First-principles data

According to r2SCAN+rVV10, Na and B co-doped wurtzite ZnO (8.33% and 8.33% of cation sites, respectively) (cell and ions relaxed to zero stress, one Zn₄₀Na₄B₄O₄₈ SQS cell, single ferroelectric domain) has an e33 (clamped-ion) of -0.56 C/m2, a piezoelectric tensor component e33, internal-displacement contribution of 2.05 C/m2 and a frozen-ion elastic constant C33 of 314 GPa. At the r2SCAN+rVV10 level, HfO₂:(La,F) in the polar Pca2₁ phase, 12.5% cation-site La and 6.25% anion-site F (no applied stress, random alloy modelled by one Hf₂₈La₄O₆₀F₄ SQS, single-domain, axis convention: 1 the longest axis, 3 parallel to P on the fluorite-referenced branch) shows an e33 (clamped-ion) of 0.53 C/m2, a piezoelectric tensor component e33, internal-displacement contribution of -1.64 C/m2 and a frozen-ion elastic constant C33 of 416 GPa. At the r2SCAN+rVV10 level, Se-substituted polar orthorhombic HfO₂ (Pca2_1) with Se on 6.25% of the anion sites (zero stress, Hf₃₂O₆₀Se₄ supercell, single domain, axis 1 ∥ long axis, axis 3 ∥ P (fluorite reference)) shows an e33 (clamped-ion) of 0.41 C/m2, a piezoelectric tensor component e33, internal-displacement contribution of -1.96 C/m2 and a frozen-ion elastic constant C33 of 403 GPa. At the r2SCAN+rVV10 level, Hf₀.₅Zr₀.₅O₂:(La,H) in the polar Pca2₁ phase, 3.12% cation-site La and 1.56% anion-site H (no applied stress, random alloy modelled by one Zr₁₆Hf₁₅LaO₆₃H SQS, single-domain, axis convention: 1 the longest axis, 3 parallel to P on the fluorite-referenced branch) shows an e33 (clamped-ion) of 0.62 C/m2, a piezoelectric tensor component e33, internal-displacement contribution of -2.17 C/m2 and a frozen-ion elastic constant C33 of 428 GPa. According to r2SCAN+rVV10, the polar Pca2₁ phase of ZrO₂ with 6.25 cat.% Y and 3.12 cat.% W (no applied stress, random alloy modelled by one Zr₂₉Y₂WO₆₄ SQS, single-domain, axis convention: 1 the longest axis, 3 parallel to P on the fluorite-referenced branch) has an e33 (clamped-ion) of 0.65 C/m2, a piezoelectric tensor component e33, internal-displacement contribution of -2.40 C/m2 and a frozen-ion elastic constant C33 of 420 GPa. At the r2SCAN+rVV10 level, Pca2₁ ZrO₂ with 12.5% Sc on cation sites, compensated by vacancies on 3.12% of O sites (one Zr₂₈Sc₄O₆₂ quasi-random supercell as a single-domain (001) film, equibiaxial strain of +2%, Voigt axes set with 1 on the long axis and 3 on the polarization vector counted from the fluorite structure) (remark: the polar phase is strongly distorted) shows an e33 (clamped-ion) of 0.48 C/m2, a piezoelectric tensor component e33, internal-displacement contribution of -2.01 C/m2 and a frozen-ion elastic constant C33 of 405 GPa.